First-principles data

| Crystal | Symmetry | Theory | Result |
|---|---|---|---|
| ScNpTiO6 | P42nm | r2SCAN meta-GGA | electron density of states mass 3.4 m_e; effective density of conduction states at 300 K 1.6e+20 per cm³; distance to the next conduction band of its spin 0.00 eV; distance to the conduction bottom of the other spin 0.42 eV; hole mass 13 m_e; hole density of states mass 17 m_e |
| rhombohedral ordered MnCo2Ge0.25Si0.75 | #166 | r2SCAN meta-GGA | plasma frequency 4.44 eV; rms Fermi velocity 5.57 ×10⁵ m/s; resistivity times mean free path 14.6 ×10⁻¹⁶ Ω m²; lowest plasma frequency 4.11 eV; highest plasma frequency 4.59 eV; resistivity times mean free path along best axis 13.6 ×10⁻¹⁶ Ω m² |
| YRh2Si | P63/mmc | r2SCAN meta-GGA | unscreened plasma energy of free electrons 3.23 eV; least unscreened plasma energy over polarisations 1.82 eV; lowest plasmon 18.47 eV; plasmonic quality −ε1/ε2 at 633 nm 0.17; sunlight absorbed by an opaque piece 38 %; daylight through a 10 nm film 23 % |
| rhombohedral Hf8C4N | #166 | r2SCAN meta-GGA | colour CIELAB (L*) 74; colour CIELAB (a*) -4; colour CIELAB (b*) 9; colour CIELAB (C*) 10 |
| monoclinic Ba2Ga2Ge2As | #12 | r2SCAN meta-GGA | interband ε2 (0.5 eV) 15; interband ε2 (0.75 eV) 16; interband ε2 (1 eV) 21; interband ε2 (1.25 eV) 20; interband ε2 (1.5 eV) 21; interband ε2 (2 eV) 14 |
| PdAu2Zn3 | P4/mmm | r2SCAN meta-GGA | electrons per atom (filled shells, Pd 4d) 9.6; band centre from the Fermi level (filled shells, Pd 4d) -3.26 eV; electrons per atom (filled shells, Au 5d) 9.8; band centre from the Fermi level (filled shells, Au 5d) -5.11 eV; electrons per atom (filled shells, Zn 3d) 10; band centre from the Fermi level (filled shells, Zn 3d) -7.73 eV |
| rhombohedral Rb3GeF7 | #166 | r2SCAN meta-GGA | electron density of states mass 0.58 m_e; effective density of conduction states at 300 K 1.1e+19 per cm³; distance to the next conduction band 1.79 eV; hole mass 7.8 m_e; hole density of states mass 19 m_e; effective density of valence states at 300 K 2.1e+21 per cm³ |
| HfTi3N4 | Cmmm | r2SCAN meta-GGA | shear modulus 189 GPa; Young's modulus 464 GPa; Poisson ratio 0.23; density 7.80 g/cm³; hydrostatic bulk modulus 285 GPa; universal anisotropy index 0.15 |